{"compound": "B₄Hf₂SnTi", "space_group": "R-3m", "method": "DFT (PBEsol)", "calculated density [g/cm3]": 9.76, "energy above the convex hull of competing phases [meV atom⁻¹]": 66, "density of states at the Fermi level [per eV per atom]": 0.29}
{"compound": "Ga₃LaO₇Sr", "space_group": "Cmm2", "method": "DFT (r2SCAN)", "calculated density [g/cm3]": 5.26, "energy above the convex hull of competing phases [meV atom⁻¹]": -13, "cohesive energy of the solid [eV/atom]": 5.53, "experiment": "Ga3LaO7Sr (P-421m): density 5.25 g/cm³ (single crystal, 298 K, approximate, pink Er-doped crystal, specific gravity)"}
{"compound": "Y2S3", "space_group": "P-4m2", "method": "DFT (r2SCAN)", "calculated density [g/cm3]": 4.06, "energy above the convex hull of competing phases [meV atom⁻¹]": 52, "cohesive energy of the solid [eV/atom]": 5.78, "experiment": "Y2S3 (P21/m): cohesive energy 5.91 eV per atom (heats of formation); Y2S3 (monoclinic, P21/m): density 3.87 g/cm³ (theoretical density)"}
{"compound": "DySb₃Se₆", "space_group": "P2₁/m", "method": "r²SCAN+rVV10", "calculated density [g/cm3]": 6.19}